Formula & Case & Method & Remark & Bond dissociation energy D_0 [eV] \\
\hline
gas-phase dissociation AcOEt → CH3CHOC(O)CH3 + H & parent molecule: ethyl acetate & B2GP-PLYP-D3(BJ)//ωB97X-D3(BJ) & not checked against measurements & 4.04 \\
unimolecular gas-phase decomposition of AuCl(NH3) to AuCl + NH3 & - & CCSD(T)//ωB97X-D3(BJ) & not checked against measurements & 2.00 \\
dissociation of MoBr(CO) into Mo(CO) and Br in the gas phase & - & CCSD(T)//ωB97X-D3(BJ) & not checked against measurements & 4.23 \\
CF2 + CF2 dissociation channel of the isolated C2F4 molecule & parent molecule: tetrafluoroethylene & B2GP-PLYP-D3(BJ)//ωB97X-D3(BJ) & not checked against measurements & 2.98 \\
dissociation of SeH(SH) into Se(SH) and H in the gas phase & - & ωB97M-V//ωB97X-D3(BJ) & not checked against measurements & 2.83 \\
unimolecular gas-phase decomposition of LaCl3(OH2) to LaCl3 + H2O & - & r2SCAN-D4//ωB97X-D3(BJ) & not checked against measurements & 0.97 \\
gas-phase dissociation pyrrolidine → NC4H8 + H & - & PBE0-D3(BJ)//ωB97X-D3(BJ) & not checked against measurements & 3.67 \\
gas-phase dissociation TeCl(NHMe) → TeCl + NHMe & - & CCSD(T)//ωB97X-D3(BJ) & not checked against measurements & 2.22 \\
gas-phase dissociation i-C4H10 → iBu + H & parent molecule: isobutane & ωB97M-V//ωB97X-D3(BJ) & not checked against measurements & 4.31 \\
dissociation of H3PO4 into HOPO2OH and H in the gas phase & parent molecule: phosphoric acid & ωB97M-V//ωB97X-D3(BJ) & not checked against measurements & 4.83 \\
the gas-phase dissociation IF3 → IF2 + F & - & CCSD(T)//ωB97X-D3(BJ) & not checked against measurements & 3.09 \\
the gas-phase dissociation Hf(NH2)(NMe2)2 → Hf(NH2)(NMe2) + NMe2 & - & ωB97M-V//ωB97X-D3(BJ) & not checked against measurements & 3.69 \\
the gas-phase dissociation HCOF → CHF + O & - & CCSD(T)//ωB97X-D3(BJ) & not checked against measurements & 7.91 \\
gas-phase dissociation WO2(OMe)2 → WO(OMe)2 + O & - & ωB97M-V//ωB97X-D3(BJ) & not checked against measurements & 6.76 \\
gas-phase dissociation PH2(iPr) → PH2 + iPr & - & CCSD(T)//ωB97X-D3(BJ) & not checked against measurements & 2.84 \\
dissociation of FeF3 into FeF2 and F in the gas phase & - & CCSD(T)//ωB97X-D3(BJ) & not checked against measurements & 3.74 \\
unimolecular gas-phase decomposition of Co(CO)(NO)(PH3) to Co(CO)(PH3) + NO & - & PBE0-D3(BJ)//ωB97X-D3(BJ) & not checked against measurements; the double hybrid and the other functionals disagree & 1.94 \\
the gas-phase dissociation HfCp2F → HfCpF + Cp & - & PBE0-D3(BJ)//ωB97X-D3(BJ) & not checked against measurements & 4.47 \\
gas-phase dissociation AlMe2(dmae) → AlMe(dmae) + CH3 & dmae: 2-dimethylaminoethoxo & r2SCAN-D4//ωB97X-D3(BJ) & not checked against measurements & 3.41 \\
the gas-phase dissociation EtOH → C2H5 + OH & parent molecule: ethanol & r2SCAN-D4//ωB97X-D3(BJ) & not checked against measurements & 3.67 \\
gas-phase dissociation RhCp2 → RhCp + Cp & - & r2SCAN-D4//ωB97X-D3(BJ) & not checked against measurements & 3.84 \\
unimolecular gas-phase decomposition of Lu(OH)2 to Lu(OH) + OH & - & CCSD(T)//ωB97X-D3(BJ) & not checked against measurements & 4.43 \\
the gas-phase dissociation SeO2Cl → SeO2 + Cl & - & B2GP-PLYP-D3(BJ)//ωB97X-D3(BJ) & not checked against measurements & 0.43 \\
the gas-phase dissociation BMeI2 → BMeI + I & - & PBE0-D3(BJ)//ωB97X-D3(BJ) & not checked against measurements & 3.50 \\
the gas-phase dissociation SiF2(OH) → SiF2 + OH & - & B2GP-PLYP-D3(BJ)//ωB97X-D3(BJ) & not checked against measurements & 3.43 \\
dissociation of ReO3F into ReO2F and O in the gas phase & - & CCSD(T)//ωB97X-D3(BJ) & not checked against measurements; some of this molecule's thresholds have a large triples correction & 5.86 \\
the gas-phase dissociation WH6 → WH5 + H & - & r2SCAN-D4//ωB97X-D3(BJ) & not checked against measurements & 2.72 \\
gas-phase dissociation ZnH(iPr) → Zn(iPr) + H & - & B2GP-PLYP-D3(BJ)//ωB97X-D3(BJ) & not checked against measurements & 3.14 \\
gas-phase dissociation MgCpH → MgCp + H & - & B2GP-PLYP-D3(BJ)//ωB97X-D3(BJ) & not checked against measurements & 2.93 \\
the gas-phase dissociation SiCl2(OH)2 → SiCl(OH)2 + Cl & - & B2GP-PLYP-D3(BJ)//ωB97X-D3(BJ) & not checked against measurements & 4.85 \\
the gas-phase dissociation MoO2(NH2)2 → MoO(NH2)2 + O & - & CCSD(T)//ωB97X-D3(BJ) & not checked against measurements; some of this molecule's thresholds have a large triples correction; a ground state's spin is unsure & 6.72 \\
dissociation of HfF4 into HfF3 and F in the gas phase & - & PBE0-D3(BJ)//ωB97X-D3(BJ) & not checked against measurements & 6.76 \\